Simulation summary

With PBE, we obtain for a two-dimensional crystal of Sn3S2Se4 [R3, #146] (1 ML) an electron effective mass of 0.34 m_e. With LDA, we obtain for a two-dimensional crystal of beta-zirconium chloronitride (1 ML) an electron effective mass of 0.58 m_e. Calculations on Sn3Sr2BaO9 [P-3m1, #164] with PBE+D3(BJ) yield an electron effective mass of 0.13 m_e. Calculations on Ge4S2TeSe [Cm, #8] with GLLB-SC (remark: doubtful) yield an electron effective mass of 0.25 m_e. With PBE+D3(BJ), we obtain for As2Si3O9 [P6_3/m, #176] an electron effective mass of 1.59 m_e. With LDA, we obtain for a two-dimensional crystal of PtSnS3Se [Pm, #6] (2-layer) an electron effective mass of 0.75 m_e. With PBE+U, we obtain for VLi6PO8 [Pm, #6] (remark: doubtful) an electron effective mass of 7.52 m_e. With RPBE, we obtain for HgCdRb2F6 [Fm-3m, #225] an electron effective mass of 0.42 m_e. With PBEsol+D3(BJ), we obtain for a two-dimensional crystal of H2CdO2 [P-3m1, #164] (3-layer) an electron effective mass of 0.28 m_e. With LDA, we obtain for a sheet of 3R-MoS2 [R3m] (4 layers) an electron effective mass of 0.71 m_e. With PBE+D3(BJ), we obtain for Sn3ZrS8 [P2/m, #10] an electron effective mass of 0.55 m_e. Calculations on InGaSe2 [P63mc] with LDA yield an electron effective mass of 0.07 m_e. Calculations on ScAlO3 (scandium orthoaluminate) [R3c, #161] with r²SCAN yield an electron effective mass of 3.38 m_e. With LDA, we obtain for InSc5N6 [C2/m, #12] an electron effective mass of 0.43 m_e. Calculations on Ag5PS4 [Cmc2_1, #36] with r²SCAN yield an electron effective mass of 0.35 m_e. Calculations on a two-dimensional crystal of rhombohedral bismuth(III) telluride [R-3m, #166] (2-layer) with r2SCAN+D4 yield an electron effective mass of 0.10 m_e. With PBE, we obtain for Al8P4Sb3As [R3m, #160] an electron effective mass of 0.25 m_e. With PBEsol, we obtain for half-Heusler NiTiSi an electron effective mass of 0.88 m_e. With rev-vdW-DF2, we obtain for orthorhombic germanium monoselenide an electron effective mass of 0.23 m_e. Calculations on a two-dimensional crystal of Sn2MgGeO4 [Pm, #6] (1 ML) with LDA yield an electron effective mass of 0.55 m_e. With PBE+D3(BJ), we obtain for a two-dimensional crystal of α-zirconium nitride bromide (1 ML) an electron effective mass of 0.32 m_e. Calculations on Ac4O4Br3Cl [I4mm, #107] with PBEsol yield an electron effective mass of 0.49 m_e. Calculations on ordered CuBr0.25Cl0.75 [P-43m, #215] with PBE+SOC yield an electron effective mass of 0.20 m_e. Calculations on ZrSSe [C2/m, #12] with GLLB-SC yield an electron effective mass of 0.68 m_e. With PBEsol, we obtain for WIn5AlO12 [P1, #1] an electron effective mass of 0.26 m_e. Calculations on GaInAl2O6 [R3, #146] with PBE yield an electron effective mass of 0.33 m_e. With PBE, we obtain for Sn2PbGeSi4O16 [Cm] an electron effective mass of 0.31 m_e. With PBEsol+D3(BJ), we obtain for CdMg2Cl6 [P-31m, #162] an electron effective mass of 0.43 m_e. With PBEsol, we obtain for HgCd3Pb2Se2Te4 [Cm, #8] an electron effective mass of 0.23 m_e. With PBEsol, we obtain for Mg6P3Br2Cl [R32] an electron effective mass of 0.25 m_e. With PBEsol, we obtain for SnGe2N4 [P21/m] an electron effective mass of 0.19 m_e. With PBEsol, we obtain for ZnMgSi2O6 [R3, #146] an electron effective mass of 0.36 m_e.